DFT results

formula & space group & theory & remark & enthalpy of formation [eV per atom] \\
\hline
TiSn2O6 & C2 & PBE & doubtful: it includes the strain energy of another functional's geometry & -1.98 \\
NbWMo$_{2}$S$_{8}$ & P-6m2, no. 187 & PBE+D3(BJ) & - & -1.03 \\